Simulation summary

Calculations on Cs2CuAlCl6 in P-3m1 with DFT (PBEsol) (remark: doubtful) yield a lowest optical phonon at the zone centre (negative if imaginary) of 18.29 cm⁻¹.
Calculations on Al2AsSb in R3m ((0001) plane strained biaxially by +1.5%, remaining dimensions unchanged) with MACE-MPA-0 (machine-learned potential) yield a lowest optical phonon at the zone centre (negative if imaginary) of 60.80 cm⁻¹.
Calculations on Pt4GeSi3 in Pm with MACE-MPA-0 (machine-learned potential) yield a lowest optical phonon at the zone centre (negative if imaginary) of 21.62 cm⁻¹.
With PET-OMAD-S (machine-learned potential), we obtain for NiAs-type NiBi a lowest optical phonon at the zone centre (negative if imaginary) of 95.24 cm⁻¹.
With DFT (PBE), we obtain for Ta2O5 in Cmmm ((100) plane strained biaxially by +2%, remaining dimensions unchanged) a lowest optical phonon at the zone centre (negative if imaginary) of -207.7 cm⁻¹, a mean electronic relative permittivity of 5.570 and a long-wavelength refractive index (mean over directions) of 2.360. As measured, unstrained Ta2O5 (phase not stated) has an electronic permittivity of 4.84 (refractive index squared) and a refractive index of 2.24 (single crystal, at 514.5 nm).
With DFT (PBEsol), we obtain for L12 TaIr3 in Pm-3m ((001) plane strained biaxially by +0.75%) a lowest optical phonon at the zone centre (negative if imaginary) of 123.9 cm⁻¹.
With PET-OMAD-S (machine-learned potential), we obtain for TiVMoC2 in R3m a lowest optical phonon at the zone centre (negative if imaginary) of 135.1 cm⁻¹.
With DFT (PBEsol), we obtain for Fe2SbTe in P-6m2 a lowest optical phonon at the zone centre (negative if imaginary) of 148.9 cm⁻¹.
Calculations on Sb4O3S3 in C2 with MACE-MPA-0+D3(BJ) (machine-learned potential) yield a lowest optical phonon at the zone centre (negative if imaginary) of 20.73 cm⁻¹.
Calculations on Mg2OsH6 in Fm-3m ((111) plane strained biaxially by +1%) with SevenNet-0 (machine-learned potential) yield a lowest optical phonon at the zone centre (negative if imaginary) of 119.6 cm⁻¹.
Calculations on ZnO in F-43m (+3% strain along the [111] axis, no transverse cell relaxation) with Tersoff (force field) yield a lowest optical phonon at the zone centre (negative if imaginary) of 632.1 cm⁻¹.
Calculations on CdGeTi2O6 in R3 (in the unit cell of MgGeTi2O6) with DFT (r2SCAN) yield a lowest optical phonon at the zone centre (negative if imaginary) of 102.0 cm⁻¹.